Calculated properties

* AgAsO2 in C2: the study of doping limits (r²SCAN, against HSE06's band edges) n-type doping limit below the conduction-band bottom 1.95 eV, p-type doping limit above the valence-band top 0.26 eV
* Cu2CdSnTe3S in No. 8: the study of doping limits (r²SCAN, against HSE06's band edges) n-type doping limit below the conduction-band bottom 0.17 eV, p-type doping limit above the valence-band top 0.03 eV
* Pb2Ti3O8 in C2/m: the study of doping limits (r²SCAN+rVV10, against HSE06's band edges) n-type doping limit below the conduction-band bottom 0.50 eV, p-type doping limit above the valence-band top 0.56 eV
* HgZn3Te4 in No. 31: the study of doping limits (r²SCAN+rVV10, against HSE06's band edges) n-type doping limit below the conduction-band bottom 0.471 eV, p-type doping limit above the valence-band top -0.59 eV
* CuScTe2 in No. 12: the study of doping limits (r²SCAN+rVV10, against HSE06's band edges) n-type doping limit below the conduction-band bottom 0.72 eV, p-type doping limit above the valence-band top -0.55 eV
* Ba2BiInSe5 in No. 36: the study of doping limits (r²SCAN+rVV10, against HSE06's band edges) n-type doping limit below the conduction-band bottom 0.04 eV
* alpha-SnS in Pnma: the study of doping limits (r²SCAN+rVV10, against HSE06's band edges) n-type doping limit below the conduction-band bottom 0.08 eV, p-type doping limit above the valence-band top -0.44 eV
* Ag2HgGeTe4 in No. 82: the study of doping limits (r²SCAN+rVV10, against HSE06's band edges) n-type doping limit below the conduction-band bottom 0.27 eV, p-type doping limit above the valence-band top 0.03 eV
* Cu2B2SeS3 in No. 5: the study of doping limits (r²SCAN, against HSE06's band edges) n-type doping limit below the conduction-band bottom 1.68 eV, p-type doping limit above the valence-band top -0.70 eV, higher doping limit 1.68 eV
* MgTiN2 in No. 166: the study of doping limits (r²SCAN, against HSE06's band edges) n-type doping limit below the conduction-band bottom -0.28 eV, p-type doping limit above the valence-band top 0.81 eV
* C6N4 (TCNE) in No. 14: the study of doping limits (r²SCAN+rVV10, against HSE06's band edges) n-type doping limit below the conduction-band bottom -1.26 eV, p-type doping limit above the valence-band top 0.93 eV, higher doping limit 0.93 eV
* CdZn2O3 in No. 9: the study of doping limits (r²SCAN, against HSE06's band edges) n-type doping limit below the conduction-band bottom -1.98 eV, p-type doping limit above the valence-band top 0.20 eV